Simulation summary

In2Ga4AlAs7 in R3m by PET-OMAD-S (machine-learned potential) => bulk modulus K 60 GPa
Zr<sub>6</sub>FeMg<sub>5</sub> in Immm, no. 71 by PET-OMat-S (machine-learned potential) => bulk modulus K 72 GPa